DFT results

1. CdCl2-type nickelous chloride, -1.5% biaxial strain in the (0001) plane: PBE+D3(BJ) lattice strain perpendicular to the (0001) planes 0.998 %
2. w-boron nitride, -2.4% biaxial strain in the (0001) plane: DFT-PBE lattice strain perpendicular to the (0001) planes 0.282 %
3. AgLa$_{3}$GeS$_{7}$ [P6$_{3}$, No. 173], -2% biaxial strain in the (0001) plane: DFT (r2SCAN) lattice strain perpendicular to the (0001) planes 2.019 %
4. LiInTe2 [P3m1], +2.25% biaxial strain in the (0001) plane: DFT-PBEsol lattice strain perpendicular to the (0001) planes -1.724 %
5. In2Ga3AlAs6 [P3m1], +1% biaxial strain in the (0001) plane: DFT-PBEsol lattice strain perpendicular to the (0001) planes -0.544 %
6. WC-type MoN [P-6m2], +2.4% biaxial strain in the (0001) plane: DFT (r2SCAN) lattice strain perpendicular to the (0001) planes -1.377 %
7. CdI2-type platinum(IV) selenide, -2.25% biaxial strain in the (0001) plane: PBE+D3(BJ) lattice strain perpendicular to the (0001) planes 3.422 %
8. Pt$_{3}$S$_{2}$Se$_{4}$ [P3m1, No. 156], +1.5% biaxial strain in the (0001) plane: PBE+D3(BJ) lattice strain perpendicular to the (0001) planes -2.132 %
9. YLa$_{3}$O$_{6}$ [R-3, No. 148], -3% biaxial strain in the (0001) plane: DFT-PBE lattice strain perpendicular to the (0001) planes 3.671 %
10. SiP$_{2}$O$_{7}$ (silicon diphosphate) [P6$_{3}$/m, No. 176], +2% biaxial strain in the (0001) plane: DFT-PBEsol lattice strain perpendicular to the (0001) planes -0.540 %
11. B$_{5}$P$_{3}$As$_{2}$ [R3m, No. 160], +3% biaxial strain in the (0001) plane: DFT (r2SCAN) lattice strain perpendicular to the (0001) planes -0.527 %
12. 2H-tungsten(IV) selenide, -1.5% biaxial strain in the (0001) plane: PBE+D3(BJ) lattice strain perpendicular to the (0001) planes 0.606 %
13. RuCo [P3m1], -1% biaxial strain in the (0001) plane: DFT-PBEsol lattice strain perpendicular to the (0001) planes 0.630 %
14. hcp copper, +1% biaxial strain in the (0001) plane: DFT-PBEsol lattice strain perpendicular to the (0001) planes -0.720 %
15. MoW$_{2}$TaN$_{4}$ [P-3m1, No. 164], -0.8% biaxial strain in the (0001) plane: DFT (r2SCAN) lattice strain perpendicular to the (0001) planes 0.474 %
16. Mo$_{2}$W$_{3}$HfN$_{6}$ [P-3m1, No. 164], -2% biaxial strain in the (0001) plane: DFT-PBEsol lattice strain perpendicular to the (0001) planes 1.216 %
17. Mn$_{6}$Fe$_{3}$GeSi$_{2}$ [P-3m1, No. 164], -0.75% biaxial strain in the (0001) plane: DFT-PBEsol lattice strain perpendicular to the (0001) planes 0.430 %
18. MgZn4S3Se2 [R3m], -1.6% biaxial strain in the (0001) plane: DFT-PBEsol lattice strain perpendicular to the (0001) planes 1.098 %
19. PtRu$_{4}$ [P-3m1, No. 164], -2% biaxial strain in the (0001) plane: DFT (r2SCAN) lattice strain perpendicular to the (0001) planes 1.479 %
20. Pb2SiGeN4 [P3m1], +2% biaxial strain in the (0001) plane: PBE+D3(BJ) lattice strain perpendicular to the (0001) planes -0.499 %
21. LiYSi [P-62m, No. 189], -3.6% biaxial strain in the (0001) plane: DFT-PBEsol lattice strain perpendicular to the (0001) planes 2.320 %
22. HfTi$_{3}$CN$_{3}$ [R3m, No. 160], +3% biaxial strain in the (0001) plane: DFT (r2SCAN) lattice strain perpendicular to the (0001) planes -1.807 %
23. ordered Ta$_{0.5}$Nb$_{0.5}$C [P-6, No. 174], +1.6% biaxial strain in the (0001) plane: DFT (r2SCAN) lattice strain perpendicular to the (0001) planes -1.312 %
24. wurtzite magnesium telluride, -1.5% biaxial strain in the (0001) plane: DFT-PBEsol lattice strain perpendicular to the (0001) planes 1.385 %